r²SCAN+D3(BJ)-ATM gives the (110) surface plane of cesium thallium ruthenium fluoride (Cs₂TlRuF₆) (#225) (film 6.5 angstroms in thickness) a net magnetization of 0.10 μB per atom.
PBEsol predicts that the Si(B) defect in a sheet of BSe (site fraction 1/32) (remark: doubtful: the moment doesn't fit the electron count, so bands are partly filled on this k-mesh) has a calculated largest gap near EF of 2.649 eV and a calculated occupied-unoccupied gap of 0.000 eV.
PBEsol gives yttrium iron cobalt silicide (Y₂FeCo₃Si₄) (#115) a density of states within about 0.4 eV of the Fermi energy of 0.604 states/eV per atom.
SevenNet-l3i5 (machine-learned potential) predicts that KRbAsOF₅ (#44) has a polycrystalline transverse sound velocity of 1.481 km s⁻¹ and an elastic-constant Debye temperature TD of 187.8 K.
r²SCAN+D3(BJ)-ATM predicts that the (110) surface plane of strontium tin oxide (Sr₂Sn₃O₈) (#12) (film 5.6 angstroms in thickness) has a conduction band minimum below the vacuum level of 2.98 eV.
r2SCAN predicts that Pb₃CdSeTe₃(010) (#8) (film 4.4 angstroms in thickness) has a surface energy of 0.18 J/m2.
r²SCAN+rVV10 gives the S(Se) defect in a sheet of CrSeBr (site fraction 1/12) a conduction band minimum below the vacuum level of 5.67 eV.
HSE06 gives a (101) film of Fe8N (about 8 Å thick, with Co for the outermost Fe) a calculated band-gap energy of 0.00 eV.